## ordered Hf0.25Zr0.25Ti0.5O2 [C222, orthorhombic]
GGA-PBE results
remark: doubtful: the cell and its end members may not have kept one structure
mixing energy relative to ZrTiO4 and HfTiO4 in the I-4m2 structure: 0.559 meV per atom